First-principles data

r2SCAN gives rhombohedral Ni₂CuSi₄ [R3̄m, rhombohedral] a formation energy from the elements of -0.28 eV atom⁻¹.
r2SCAN predicts that tetragonal CdZr(AsO₄)₂ [I4̄m2, tetragonal] has a G of 62 GPa and a modulus of elasticity of 165 GPa.
r2SCAN gives U3Ni2Si7 [Pm] a ρ of 8.51 g/cm³, an energy above the lowest-energy combination of other phases of 39 meV atom⁻¹, a cohesive energy E_c of 5.37 eV atom⁻¹ and a DOS at the Fermi level of 0.46 per eV per atom.
PBEsol gives the cubic ordered Hf₀.₅Ti₀.₅W₂(111) surface [F4̄3m, cubic] a surface formation energy of 3.37 J m⁻².
r2SCAN gives the hexagonal HfMn₂(101̄0) surface [P6₃/mmc, hexagonal] a surface formation energy of 2.07 J m⁻².
r2SCAN predicts that the (211) surface of NiZnAl4 [I4/mcm] (no spin) has an E_vac − E_F of 4.28 eV.
r2SCAN+rVV10 predicts that the (111) surface of YOs2SiC [Cmcm] has a surface formation energy of 2.42 J m⁻².
r2SCAN+rVV10 predicts that trigonal Bi₂SbTe₃ [P3̄m1, trigonal] has a volume of 34.2 Å3/atom.
r2SCAN+rVV10 predicts that the (10-1) surface of Zr2CuSi2 [C2/m] has a surface formation energy of 2.24 J m⁻².
r2SCAN, against HSE06's band edges gives interstitial F in β-CdP2 [P43212] a donor level below the CBM of 1.49 eV, an acceptor transition level relative to the valence band maximum of 0.65 eV and a depth ΔE of the deepest defect level from the closer of E_c and E_v of 0.65 eV.
r2SCAN+rVV10 predicts that the (21-30) surface of SrAl5 [P6/mmm] has a surface formation energy of 1.01 J m⁻².
r2SCAN+rVV10 gives orthorhombic Sc₂CoAgSn₂ [Pmc2₁, orthorhombic] a volume of 19.8 Å3/atom.